Simulation summary

Li2ZnGa (P-43m), (111) surface by r2SCAN meta-GGA => surface energy 0.81 J/m²
CdIn2SiTe4 (I-42m), (310) surface by r2SCAN meta-GGA => surface energy 0.14 J/m²
perovskite cadmium metastannate, (140) facet by r2SCAN meta-GGA => surface energy 1.40 J/m²
LiBe5NOF12 (Cm), (11-2) facet by r2SCAN+rVV10 => surface energy 0.28 J/m²
Cu2AlBSe4 (I-4), (110) facet by r2SCAN meta-GGA (remark: perhaps lowered by a distortion) => surface energy 0.76 J/m²
Ba2Si5N8 (Pmn21), (101) surface by r2SCAN meta-GGA (remark: perhaps lowered by a distortion) => surface energy 1.78 J/m²
HfTaCo (P4/mbm), (001) surface, no spin by r2SCAN meta-GGA => surface energy 2.51 J/m²
V3MoN4 (P6_3/mmc), (10-10) facet by r2SCAN meta-GGA => surface energy 2.53 J/m²
CsZn2Bi2 (I4/mmm), (001) facet by r2SCAN meta-GGA => surface energy 0.24 J/m²
LuPtSn (F-43m), (110) facet by DFT-LDA => surface energy 1.40 J/m²
Li2Zn2InGa5As8 (Pmm2), (100) facet by DFT (PBEsol) => surface energy 0.64 J/m²
Zr3B4N (P-6m2), (10-12) surface by r2SCAN meta-GGA => surface energy 3.09 J/m²
Ba14CoHf12TaO42 (P3m1), (0001) facet, treated as non-magnetic by r2SCAN+rVV10 => surface energy 2.41 J/m²
Sc2GeSiO2 (P-4m2), (001) facet by r2SCAN meta-GGA => surface energy 1.53 J/m²
BaNi3P7 (Imm2), (001) surface, no spin by r2SCAN meta-GGA => surface energy 0.43 J/m²
Sb2Se2S (P6_3mc), (10-10) facet by r2SCAN+rVV10 => surface energy 0.43 J/m²
SmNiBN (P4/nmm), (110) facet, treated as non-magnetic by r2SCAN meta-GGA => surface energy 1.50 J/m²
AgZn2AlTe4 (I-42m), (110) facet by r2SCAN meta-GGA => surface energy 0.32 J/m²
Sc2ReRu (Fm-3m), (110) facet by r2SCAN meta-GGA => surface energy 1.30 J/m²
AgP2 (silver diphosphide) (P2_1/c), (100) facet by r2SCAN meta-GGA => surface energy 0.38 J/m²
Sn3GeTe4 (R3m), (10-14) facet by r2SCAN+rVV10 => surface energy 0.39 J/m²
Sr4Sb2Se (Pbam), (101) surface by r2SCAN+rVV10 => surface energy 0.63 J/m²
Fe3Ag3Zn2 (P4/mmm), (001) facet by r2SCAN meta-GGA => surface energy 1.08 J/m²
HfTeO5 (C2/c), (11-2) surface by r2SCAN meta-GGA => surface energy 0.96 J/m²
Li6BiTe2 (P-3m1), (0001) facet by r2SCAN+D4 => surface energy 0.31 J/m²
Cs14Rb4O7 (P-3), (12-33) facet by r2SCAN+rVV10 => surface energy 0.15 J/m²
LiAlTe2 (lithium aluminum telluride) (I-42d), (110) facet by r2SCAN+rVV10 => surface energy 0.49 J/m²
NaNbSb2O6 (Pa-3), (100) facet by r2SCAN+U (remark: perhaps lowered by a distortion) => surface energy 0.78 J/m²
LiY3MgAs4 (P2/m), (001) surface by r2SCAN+rVV10 => surface energy 0.71 J/m²
Cs3AsTe3 (C2/c), (210) surface by r2SCAN+rVV10 => surface energy 0.24 J/m²
cubic perovskite strontium manganite, (211) facet by r2SCAN+U (remark: may be polar) => surface energy 2.04 J/m²
Cs2HgCdBr6 (Fm-3m), (311) facet by r2SCAN meta-GGA (remark: perhaps lowered by a distortion) => surface energy 0.13 J/m²